Simulation summary

With optB86b-vdW, we obtain for a parallel bilayer of Bi2SeTe2 in AbCaB AbCaB stacking (stacking listed bottom to top, anions in uppercase) (remark: not checked against measurements) a valence band maximum with respect to the top-surface vacuum level of -5.335 eV and a CB edge position vs. top vacuum level of -4.692 eV.
Calculations on the SeMoS/SMoSe bilayer of Janus MoSSe in the AbA BcB configuration (under a normal load of 2 GPa, stacking sequence read from the bottom, uppercase = anion) with rev-vdW-DF2 with spin-orbit coupling (remark: not checked against measurements) yield a valence-band maximum (VBM) at Γ vs. vacuum above the slab of -4.715 eV, a proportion of the valence-band-edge state localised in layer 1 from the bottom of 47 %, a proportion of the valence-band-edge state localised in layer 2 from the bottom of 53 %, a CB edge position (0.55 of the way from the zone centre to K) vs. top vacuum level of -4.000 eV, a CBM weight on layer 1 from the bottom of 68 % and a CBM weight on layer 2 from the bottom of 32 %.